Computed values

## clean c-TaN(100) with a distorted structure, surface Ta atom (bonded to 5 N, and to 2 F and W of the adsorbate; level with the adsorbate-free surface's top heavy atom) beside intact adsorbed WF6, adsorbed at an areal density of 0.65/nm²
r2SCAN+rVV10 results
remark: the thin slab distorts; the surface is metastable, as it has a lower form; a lower magnetic state wasn't used; a bond of the surface opens
shortest Ta–N bond length: 1.98 Å
longest Ta–N bond: 2.73 Å
shortest surface–adsorbate Ta–F distance: 2.08 Å
Ta-F bond length to adsorbate (max): 2.33 Å
distance from surface Ta to the bonded W atom of the adsorbate: 2.56 Å